Simulation summary

HSE06 hybrid DFT predicts that Sb substituting for Ge (site 2 of 2) in Sn2GeSi5 (P3m1) (1 in 6) has a theoretical HOMO-LUMO energy gap ΔEHL of 0.000 eV.
r²SCAN+SOC gives a neutral Sc-on-Ru antisite defect (Sc_Ru) in tetragonal Sc3RuAl2 (P4/mmm) (24-atom supercell, elemental reference states) an E_form of 2.42 eV.